Compound & Symmetry & Functional & Result \\
\hline
Mg3Sc4Zr & P4/mmm & MS-B86bl & heat of formation -0.03 eV per atom \\
AlInZr2 & I4/mmm & DFT-PBEsol & V/N 20.0 Å3/atom \\
Au2GaTi3 & P4/mmm & DFT-PBEsol & lowest Γ-point phonon frequency excluding acoustic modes (imaginary reported as negative) 66.08 cm-1; ab-plane electron-phonon resistivity at 300 K 19.37 μΩ cm; e-ph resistivity at 300 K (I ∥ c) 50.27 μΩ cm; electron-phonon interaction constant lambda 0.492; 300 K electron mean free path 3.988 nm \\
CdHgMg2Se4 & I-4 & DFT-HSE06 & lowest Γ-point phonon frequency excluding acoustic modes (imaginary reported as negative) 42.34 cm-1 \\